{"compound": "a-SiO2 surface at a coverage of 4.1 OH/nm²", "system": "band of the scissor of CH2 bonded to C and N (mixed with the antisymmetric deformation of CH3 bonded to C; the lower in wavenumber of 2 such; one mode per cell) at the reacting site before the step O-H* + O-Hf(NEtMe)3* → (O)2Hf(NEtMe)2* + HNEtMe (earlier: Hf(NEtMe)4 binds at O-H and loses NEtMe as HNEtMe), 1.5 nm² per periodic cell", "method": "r2SCAN+rVV10", "remark": "one small patch, and a learned potential made the glass", "relative contribution of the named vibration to the band [%]": 60}